First-principles data

crystal  space group  functional  result
SbSe₂  #164  r²SCAN+rVV10  ΔHf -0.18 eV atom⁻¹
In₇Ga₂₄SbP₃₂  #215  r²SCANh  atomic volume 21.6 Å3/atom